Computed values

crystal, case, functional, result
pair of neutral Fe and Pt atoms in vacuum, "lowest electronic state found, unrestricted calculation", scalar-relativistic r²SCAN, expectation value of S² (0.7 Å apart) 2.08; expectation value of S² (0.8 Å apart) 2.07; expectation value of S² (0.9 Å apart) 2.07; expectation value of S² (1 Å apart) 2.07; expectation value of S² (1.1 Å apart) 2.06; expectation value of S² (1.2 Å apart) 2.00
an isolated pair of neutral B and Kr atoms, "lowest electronic state found, spin-unrestricted", scalar-relativistic r²SCAN, expectation value of S² (0.9 Å apart) 0.76; expectation value of S² (1 Å apart) 0.76; expectation value of S² (1.1 Å apart) 0.76; expectation value of S² (1.2 Å apart) 0.76; expectation value of S² (1.3 Å apart) 0.76; expectation value of S² (1.4 Å apart) 0.76
an isolated pair of neutral W and Pb atoms, "lowest electronic state found, spin-unrestricted", scalar-relativistic r²SCAN, expectation value of S² (1 Å apart) 0.00; expectation value of S² (1.1 Å apart) 0.00; expectation value of S² (1.2 Å apart) 2.01; expectation value of S² (1.3 Å apart) 2.02; expectation value of S² (1.4 Å apart) 2.03; expectation value of S² (1.5 Å apart) 2.26
pair of neutral Fe and Os atoms in vacuum, "lowest electronic state found, unrestricted calculation", scalar-relativistic r²SCAN, expectation value of S² (0.7 Å apart) 6.03; expectation value of S² (0.8 Å apart) 6.03; expectation value of S² (0.9 Å apart) 6.05; expectation value of S² (1 Å apart) 6.07; expectation value of S² (1.1 Å apart) 2.01; expectation value of S² (1.2 Å apart) 2.01